First-principles data

Within DFT (r2SCAN), Ba$_{2}$CaB$_{2}$O$_{6}$ in C2/m, no. 12 is found to have an average distance from Ba to its 13 nearest neighbors of 2.964 Å.

Within EAM (force field), Ag8CuNi in Cmmm (+1.5% biaxial strain in the (001) plane) is found to have an elastic strain energy of 1.938 meV/atom and an avg. in-plane stress (+ = tension) of 1.220 GPa.

SrPdF$_{6}$ in Fm$\bar{3}$m, no. 225 was studied in mBEEF (remark: doubtful), where its effective mass of electrons equals 1.88 m0.

Within DFT (r2SCAN), Fe$_{2}$Ga in I4/mcm, no. 140 is found to have a formation energy from the elements of 0.11 eV per atom.